{"formula": "Ta2VN3", "sg": "Ima2", "xc": "DFT-PBEsol", "formation energy from the elements [eV/atom]": -1.25}
{"formula": "NaTlSe2", "sg": "R3m", "case": "on the lattice of NaInSe2", "xc": "r2SCAN-L", "computed smallest valence-to-conduction band gap at the same k-point [eV]": 0.370}